Computed values

Compound, Space group, Case, Theory, Computed band gap [eV]
BeZn₂Hg₂Te₅, P1, -, DFT-LDA, 0.58
Sn₃TiTe₈, R3̄m, -, r2SCAN+D3(BJ), 0.00
SrPtZn, -, "(10-10) film, about 12 Å thick (on the ordered crystal's own axes)", HSE, 0.00
(101)-oriented Ni₅Cu surface, P4/mmm, 9.6 Å film, r²SCAN, 0.00